DFT results

ThTl3, film with its surfaces parallel to the (111) planes, t ≈ 11 Å, outermost Th atoms replaced with Y
functional: PBEsol
calculated band gap: 0.0 eV

In2Al3P4As (Imm2, orthorhombic), (100) surface plane, 6.0 Å thick film
functional: PBEsol
calculated band gap: 0.5 eV

6H-ZnS (P63mc)
functional: PBE0@PBE
calculated band gap: 3.9 eV
observed: band gap = 3.84 eV (6H)

InGa2Al2Sb5 (R3m, rhombohedral)
functional: PBE+D3(BJ)
remark: doubtful: the gap is so narrow that the bands may be crossed or inverted
calculated band gap: 0.1 eV

InGaAlAs3 (Imm2, orthorhombic)
functional: r²SCAN
calculated band gap: 1.0 eV

alpha-cristobalite SiO2 (P41212)
functional: RPBE
calculated band gap: 5.7 eV
observed: SiO2 (amorphous, fused silica): band gap = 9.0 eV (298 K)

MgPb4Se3Te2 (Cm, monoclinic)
functional: HSE06@PBE
calculated band gap: 1.2 eV

NbWGe2Si2 (C2/m)
functional: PBEsol
calculated band gap: 0.0 eV

Ruddlesden-Popper Ba2ZrS4, (100) surface plane, 12.3 Å thick film
functional: HSE06@PBE
calculated band gap: 1.9 eV

NiAg3, film with its surfaces parallel to the (111) planes, t ≈ 9 Å, outermost Ag atoms replaced with Cu
functional: LDA (VWN)
calculated band gap: 0.0 eV

In2Ga3PAs4 (I-4m2, tetragonal)
functional: PBE+D3(BJ)
calculated band gap: 0.2 eV

CoPdGeSi (P4mm, tetragonal), (110) surface plane, 9.3 Å thick film
functional: PBE
calculated band gap: 0.0 eV

HfSnGeSiO8 (C2, monoclinic)
functional: LDA
calculated band gap: 3.3 eV

scheelite-type YCrO4, (001) surface plane, 5.6 Å thick film
functional: PBEsol
calculated band gap: 0.0 eV

LiAlO2 (P4_12_12, tetragonal)
functional: HSE06
calculated band gap: 6.5 eV

gamma-CuI (F-43m)
functional: PBE0
calculated band gap: 3.5 eV
observed: band gap = 2.95 eV (298 K)